Computed values

| Formula | Space group | Case | Functional | Remark | Weakest principal silicon-29 hyperfine coupling [MHz] | ²⁹Si hyperfine parameter A2 (principal values ordered by magnitude) [MHz] | Silicon-29 hyperfine interaction along the principal axis of strongest coupling [MHz] |
|---|---|---|---|---|---|---|---|
| silicon-I | - | fluorine–gold defect pair (F_i–Au_Si), charge +1, spin 1/2, about Cs symmetry, nucleus: Si with 4 Si at 2.34 to 2.36 Å, 5.79 Å from the atom with the most spin | HSE06 | the isotropic part lacks core polarization | -10.7 | -11.2 | -17.4 |
| alpha-quartz SiO2 | P3221 | B on Si's site next to Mg on Si's site, charge 0, spin 1/2, about C1 symmetry, nucleus: Si with 4 O at 1.60 to 1.61 Å, 3.59 Å from the atom with the most spin | HSE06 | the isotropic part lacks core polarization | -0.31 | 0.54 | 0.62 |
| 4H-SiC | P63mc | Mg on Si's site, 4H polytype, charge +1, spin 3/2, on the quasi-cubic site of Si, about C3v symmetry, nucleus: Si with 4 C at 1.88 to 1.89 Å, 2.93 Å from the atom with the most spin | HSE06 | the isotropic part lacks core polarization | -2.68 | -2.68 | -3.27 |
| beta-Si3N4 | P63/m | C on N's site, charge 0, spin 1/2, on the N site with 3 Si at a mean 1.73 Å, about C3h symmetry, nucleus: Si with 4 N at 1.73 to 1.74 Å, 3.38 Å from the atom with the most spin, mean of 6 alike | HSE06 | the isotropic part lacks core polarization | 0.46 | 1.99 | 2.09 |
| sinoite (disilicon dinitride oxide) | - | phosphorus atom occupying a silicon lattice site, charge -2, spin 1/2, about C1 symmetry, nucleus: Si with 3 N at 1.63 to 1.78 Å and 1 O at 1.66 Å, 3.94 Å from the atom with the most spin | HSE06 | this charge is never the stable one; the isotropic part lacks core polarization | -4.17 | -4.75 | -8.65 |